At the r2SCAN level, a (1 0 -1)-oriented Zr6Ni2N surface (space group No. 12) (NSP calculation) shows a work function of 3.68 eV.
At the r2SCAN level, a (10-11)-oriented ThNi2 surface (space group No. 191) (NSP calculation) shows a work function of 3.30 eV.
At the r2SCAN level, MnGe (space group P213) shows an energy of the cheapest swap of two unlike atoms of 1.64 eV.
At the r2SCAN level, V6NiGa (space group Pm-3) shows a density of 6.96 g/cm³, an energy above competing phases of 35 meV/atom, a cohesive energy of 4.63 eV/atom and a states at Fermi level of 1.05 per eV per atom.
According to r²SCAN+rVV10, Ni8Zn (space group No. 162) has a net magnetic moment of 0.55 μB per atom.
According to r²SCAN+U, Fe32O35 (space group P1) has a largest atomic moment of 3.90 μB, a magnetisation of 0.00 T and a lead of parallel spins over the best other order of -61 meV per magnetic atom.
At the HSE06 level, Na2AuBi (space group No. 63) shows a computed band gap of 0.66 eV.
At the LDA level, L12 Pd3Sn (space group No. 221) shows a net magnetic moment of 0.00 μB per atom.
According to r²SCAN+rVV10, Zn2TeSe (space group P-4m2) has a bulk modulus of 59 GPa.
At the r²SCAN with the RPA's correction level, NbSi (space group Cmcm) shows a mean energy of a set of vacancies with the RPA's correction of 1.06 eV.
At the r²SCAN+rVV10 level, a neutral S vacancy in Cu2HgSnTe3S (space group Cm) (S-rich) shows a formation energy of 1.88 eV.
According to the study of a defect (r²SCAN, against HSE06's band edges), an Ag-on-Ca substitution (Ag(Ca)) in monoclinic calcium gallate has a defect's formation energy in mid-gap, under the growth that favours it of 1.55 eV.